Computed values

At the PBEsol level, La2Zn2I (P-6m2) shows a ρ(300 K) of 80.5 μΩ-cm. According to PBEsol, Ti2AlC (R3m) has a ρ(300 K) of 13.5 μΩ-cm. In the lab, Ti2AlC (P63/mmc) shows a resistivity of 22.6 μΩ cm (298 K, electrical conductivity). According to r2SCAN, Ti3Ru (Cmcm) has a ρ(300 K) of 36.3 μΩ-cm. At the r2SCAN level, C54 titanium disilicide (-1.2% [001] uniaxial strain) shows a ρ(300 K) of 10.9 μΩ-cm. In the lab, unstrained TiSi2 (C54, Fddd) shows a resistivity of 18 μΩ cm. At the r2SCAN level, rock-salt ZrN (Fm-3m) (+1.2% uniaxial strain along [001]) shows a ρ(300 K) of 15.0 μΩ-cm. Experimentally, unstrained ZrN (cubic (A1), Fm-3m) has a resistivity of 13.6 μΩ cm. According to r2SCAN, ScW2B4 (Immm) has a ρ(300 K) of 16.4 μΩ-cm. At the r2SCAN level, Zr5C2N3 (P-6m2) (in the Nb5C2N3 lattice) shows a ρ(300 K) of 37.9 μΩ-cm. According to r2SCAN, Sc2N (R-3m) has a ρ(300 K) of 45.9 μΩ-cm. According to PBEsol, Nb6CN2 (P-31m) has a ρ(300 K) of 24.4 μΩ-cm. According to PBEsol, TiHfNbIr (F-43m) has a ρ(300 K) of 19.0 μΩ-cm. According to PBEsol, LaSc2InN (P4/mmm) has a ρ(300 K) of 37.0 μΩ-cm. According to r2SCAN, CaLaSe2 (P4/mmm) has a ρ(300 K) of 18.2 μΩ-cm. According to PBEsol, TiAgZnCd (P4mm) has a ρ(300 K) of 17.4 μΩ-cm. According to r2SCAN, RuO2 (ruthenium dioxide) (P42/mnm) has a ρ(300 K) of 32.1 μΩ-cm. Experimentally, it has a resistivity of 40 μΩ cm (298 K). At the r2SCAN level, Ta6C3N (R3) shows a ρ(300 K) of 80.4 μΩ-cm. According to PBEsol, Ta2CSi (Pmn21) has a ρ(300 K) of 33.8 μΩ-cm. According to r2SCAN, HfAg2 (P6/mmm) has a ρ(300 K) of 20.2 μΩ-cm. According to r2SCAN, LaPdIn2Si (Imm2) has a ρ(300 K) of 34.3 μΩ-cm. At the r2SCAN level, TiZn2Ge (P4/mmm) shows a ρ(300 K) of 9.9 μΩ-cm. At the PBEsol level, V4CN3 (P2/m) shows a ρ(300 K) of 26.7 μΩ-cm. At the PBEsol level, Ta3VC2 (Pm) shows a ρ(300 K) of 22.1 μΩ-cm. At the PBEsol level, LuY3Ag2 (P4/mmm) shows a ρ(300 K) of 38.9 μΩ-cm. According to PBEsol, V2In (I4/mmm) (+3% uniaxial deformation along [001], cell otherwise fixed) has a ρ(300 K) of 17.4 μΩ-cm. At the PBEsol level, NbZn (P4/mmm) shows a ρ(300 K) of 11.6 μΩ-cm.